Simulation summary

CuNiSrSi2 (#119); r2SCAN meta-GGA; real relative permittivity (n² − k²) at 633 nm -0.12; imaginary part of the dielectric function at 633 nm 7.4
ZnScSi (#194); r2SCAN meta-GGA; absorption cross section per particle volume (C_abs/V) for a small sphere immersed in water, 400 to 700 nm 14 μm²/μm³; absorption cross section per particle volume (C_abs/V) for a small sphere immersed in water, 700 to 1350 nm 5.2 μm²/μm³